Computed values

At the r2SCAN level, an In atom (bonded to 6 O and 1 H; to 6 O without the defect; 2.32 Å from the defect) at interstitial H (charge -1; as H on metal; nearest metals Ga at 1.5 Å, In at 2.3 Å, In at 2.9 Å, In at 3.1 Å and In at 3.3 Å) in amorphous In-Ga-Zn oxide (In:Ga:Zn = 2:1:1) (remark: not checked against measurements; a learned potential made the glass; usually not the lowest form at this charge; includes a lasting rearrangement of the glass; without the cell's charged background, about 0.2 eV higher per unit of positive charge; with the core hole its sign may differ) shows an In 1s XPS binding energy shift (initial-state approximation) referenced to the mean of all In sites in the defect-free film of 0.16 eV and an initial-state In 1s core-level shift (CLS) from the same atom's binding energy in the pristine structure of 0.76 eV. According to RPBE on r2SCAN+rVV10 geometries, a slab of Pca2_1 ZrO2(111) in contact on both sides with the (111) surface of short-circuited rhodium electrodes (single-domain slab with 6 cation planes, fcc rhodium strained to fit it, atomically abrupt interfaces, polarization measured from the cubic fluorite structure) (remark: the same calculation in HSE06 missed its lab check) has an electron SBH at the interface on the tail side of the polarization vector of 1.68 eV, an electron Schottky barrier height with polarization pointing toward the interface of 1.79 eV, a Φp (P pointing away from the interface) of 2.24 eV and a Schottky barrier for holes ΦBp (P toward the contact) of 2.13 eV. According to LC-ωPBE-D3(BJ)/SMD//B3LYP-D4 with no outer waters, the aqueous conversion of [Pb(OH)(H2O)4]⁺ (roughly square pyramidal, singlet) to [Pb(OH)(H2O)]⁺ (bent, singlet) (any H2O consumed or released counted as liquid water) (remark: not checked against measurements) has a ΔG°(25 °C) of -10.0 kJ/mol. According to rev-vdW-DF2, CH3OH* on γ-TiAl(110) with Al termination has a shortest O-Al distance (adsorbate O, surface Al) of 2.04 Å, a longest intra-adsorbate C-H bond length of 1.10 Å, a d(C–O) in the adsorbate of 1.46 Å and a d(O–H) in the adsorbate of 0.99 Å. At the r2SCAN+rVV10 level, monoclinic (P21/c) ZrO2 with Al on 6.25% of the cation sites and compensating vacancies on 1.56% of the O sites, with the dopants filling adjacent cation planes in turn, normal to the polar phase's b axis (stress-free, Zr30Al2O63 cell) shows an average Bader charge of Al of 2.59 e, an average Bader charge of Zr of 2.68 e and an average Bader charge of O of -1.36 e. According to transition-state theory on optB88-vdW//r2SCAN+rVV10, HfCl4 adsorbed on β-Si3N4(0001) surface terminated with 6.0 Si-H and 6.0 NH groups per nm² (A = 1.50 nm² per cell) (remark: not checked against measurements) has a molecular desorption activation energy from the local Arrhenius slope at 250 °C of 0.63 eV, a log10 of the first-order rate constant for molecular desorption in s⁻¹ at 150 °C of 8.8, a log10 of the first-order rate constant for molecular desorption in s⁻¹ at 250 °C of 10.3, a log10 of the first-order rate constant for molecular desorption in s⁻¹ at 350 °C of 11.2 and a log10 of the first-order rate constant for molecular desorption in s⁻¹ at 450 °C of 11.9. According to r2SCAN+rVV10, a C atom (bonded to 3 H and N; one of 6 alike) of gaseous tris(dimethylamino)silane (SiH(NMe2)3) (one molecule in free space) has a length of the shortest carbon–hydrogen bond of 1.09 Å, a maximum bond distance r_max(C–H) of 1.10 Å and an interatomic distance between bonded C and N atoms of 1.45 Å. At the r2SCAN+rVV10 level, the band of the bend of OH bonded to Si (the lower in wavenumber of 2 such; one mode per cell) at the reacting site before the step O-H* + O-Hf(NEtMe)3* → (O)2Hf(NEtMe)2* + HNEtMe (earlier: Hf(NEtMe)4 binds at O-H and loses NEtMe as HNEtMe) on a-SiO2 surface at a coverage of 4.1 OH/nm² (in-plane cell area of 1.5 nm²) (remark: such values missed their lab check in r2SCAN+rVV10; one small patch, and a learned potential made the glass) shows a harmonic vibrational frequency of 952 1/cm. At the harmonic transition-state theory on RPBE//rev-vdW-DF2 level, the reaction Al(iPr-amd)I* → Al(iPr-amd)* + I* on Al-terminated θ-CuAl2(001) (iPr-amd: N,N'-diisopropylacetamidinate) shows a log10 of the rate constant of the forward reaction in s⁻¹ at 200 °C of 7.8, a log10 of the rate constant of the forward reaction in s⁻¹ at 300 °C of 8.6, a log10 of the rate constant of the forward reaction in s⁻¹ at 400 °C of 9.2 and a log10 of the reverse rate constant in s⁻¹ at 300 °C, per site at unit coverages of 10.3. At the PBE0-D3(BJ) level, the gas-phase reaction InH3 + H2O → InH2(OH) + H2 shows a magnitude of the imaginary vibrational frequency at the first-order saddle point of 1182 1/cm, a d(O-H) of the breaking bond in the transition state of 1.334 Å, a d(In-H) of the breaking bond in the transition state of 2.054 Å, a rTS(H-H, forming) of 0.967 Å and a TS In-O bond distance (bond being made) of 2.166 Å. At the LAK on r2SCAN geometries level, a Ga atom (bonded to 4 O; 2.56 Å from the defect) at interstitial H (charge +1; as a hydroxyl; nearest metals Ga at 2.3 Å, Zn at 2.4 Å, Zn at 2.5 Å, Ga at 2.6 Å and Zn at 3.2 Å) in amorphous InGaZnO4 (cooled at 3 K/ps) (remark: such values missed their lab check; a learned potential made the glass) shows a ⁷¹Ga C_Q of 31.0 MHz. According to r2SCAN, rhenium at the coincidence-lattice interface of molybdenum (110) with the oxygen-terminated (0001) face of α-quartz SiO2 (solute on the most open Mo site, one per 1.19 nm², 17:6 cell match, 4.7° rotation, SiO2 strain -0.9% and -4.3%) (remark: not checked against measurements; an idealized interface, with no sites tried inside the SiO2; the partner has distorted) has an energy change on moving the solute from a substitutional site in bulk Mo to the segregation site of -0.02 eV. According to r2SCAN+rVV10 + harmonic transition-state theory on rescaled r2SCAN geometries and vibrations, B_i diffusion in cubic AlRh in #221 (remark: not checked against measurements; most of the impurity would be trapped at vacancies, so a measured diffusivity would be lower) has a log10 diffusivity (m²/s, T = 100 °C) of -15.9, a log10 diffusivity (m²/s, T = 400 °C) of -11.7, a log10 diffusivity (m²/s, T = 800 °C) of -9.7, an apparent activation energy of the diffusion coefficient at 400 °C of 0.71 eV and a log10 of the diffusion pre-exponential factor D0 (m²/s) at 400 °C of -6.4. According to RPBE//rev-vdW-DF2, the formation of MoOCl2* and Cl* from MoOCl3* on the Mo/N-terminated β-Mo2N(001) slab (remark: this method puts whole depositions too far uphill) has a ΔE_rxn (species adsorbed separately) of 0.19 eV. At the HSE06 on r2SCAN+rVV10 geometries level, antipolar orthorhombic (Pbca) Hf0.5Zr0.5O2 with uncompensated vacancies on 1.56% of the O sites (stress-free, one quasi-random Hf16Zr16O63 cell) (remark: not checked against measurements) shows a relative energy (polar Pca2_1 phase = 0) of -12.1 meV per formula unit. According to r2SCAN, the Σ3 (22-1)/(001)[1-10] asymmetric tilt grain boundary in rock-salt TiC (remark: not checked against measurements) has a GB energy of 2.373 J/m^2 and an excess volume per area, ΔV/A of 0.29 Å.